At the DFT-PBEsol level, HfTiO4 (space group Pc) shows a minimum atomic pair distance r$_{min}$ of 1.833 angstrom.

According to DFT (LDA), PtNi$_6$ (space group C2/m) has a minimum atomic pair distance r$_{min}$ of 2.388 angstrom.

At the DFT-PBEsol level, Au3CuSn4 (space group C2/m) shows a minimum atomic pair distance r$_{min}$ of 2.608 angstrom.

According to DFT-PBE, α′-Ga$_2$S$_3$ (space group Cc) has a minimum atomic pair distance r$_{min}$ of 2.242 angstrom.

According to DFT-PBEsol, FeMoSi$_2$ (space group P2$_1$) has a minimum atomic pair distance r$_{min}$ of 2.268 angstrom.

At the DFT-PBE level, NiCr$_2$Te$_4$ (space group C2/m) shows a minimum atomic pair distance r$_{min}$ of 2.684 angstrom.

According to DFT-PBEsol, thortveitite-type Sc$_2$Si$_2$O$_7$ has a minimum atomic pair distance r$_{min}$ of 1.627 angstrom.

According to DFT-r2SCAN, NiZnS$_4$ (space group P2$_1$/c) has a minimum atomic pair distance r$_{min}$ of 2.052 angstrom.

At the DFT-PBE level, LuTaO4 (space group P2/c) shows a minimum atomic pair distance r$_{min}$ of 1.892 angstrom.

At the DFT-PBE level, Y$_2$Sc$_3$AlN$_6$ (space group C2/m) shows a minimum atomic pair distance r$_{min}$ of 2.163 angstrom.

According to DFT-PBE, Y$_2$CdZrO$_6$ (space group P2$_1$/c) has a minimum atomic pair distance r$_{min}$ of 2.101 angstrom.

At the DFT-PBEsol level, IrNiGe$_2$ (space group P2$_1$/m) shows a minimum atomic pair distance r$_{min}$ of 2.391 angstrom.